Calculated properties

rev-vdW-DF2 gives CH3 adsorbed on the Al/Ni-terminated (110) surface of NiAl precovered with 1.2 iPr-dad per nm² (1.64 nm² cell, iPr-dad: 1,4-diisopropyl-1,4-diazabutadiene) a net Bader charge of the adsorbate of -0.59 e, an adsorbate-induced work function change of -0.07 eV and an upper end of the adsorbate's harmonic vibrational spectrum of 2892 1/cm.
r2SCAN+rVV10 on rescaled rev-vdW-DF2 geometries gives subsurface interstitial N under the Si/Ti-terminated C54-TiSi2(131) surface (axes a < b < c, the most weakly bound atom of an adsorbed layer of 9.5 N atoms/nm² (7 per cell), with the others left on the surface, most stable site 2.15 to 4.3 Å deep) (remark: the same calculation in rev-vdW-DF2 missed its lab check on pure metals; the layer reconstructs the surface, and other reconstructions may be lower) an energy difference ΔE with respect to N at the surface adsorption site of 1.67 eV.
transition-state theory with Eckart tunneling on ωB97M-V//ωB97X-D3(BJ) predicts that the protonolysis reaction SnCl4(g) + CH3CH2OH(g) → Sn(CH3CH2O)Cl3(g) + HCl(g) (remark: this method missed its lab check on rates) has a log10 rate constant (cm3 molecule-1 s-1, 100 °C, high-P limit) of -20.6, a log10 rate constant (cm3 molecule-1 s-1, 200 °C, high-P limit) of -19.3, a log10 rate constant (cm3 molecule-1 s-1, 300 °C, high-P limit) of -18.4 and a log10 rate constant (cm3 molecule-1 s-1, 400 °C, high-P limit) of -17.8.
PBE0-D3(BJ)//ωB97X-D3(BJ) predicts that the gas-phase dissociative electron attachment e⁻ + Cu(acac)(NMe3) → Cu(NMe3)⁻ (as loosely held pieces) + acac (acac: acetylacetonato) (remark: not checked against measurements) has a thermochemical reaction threshold ΔE(0 K) of 3.25 eV.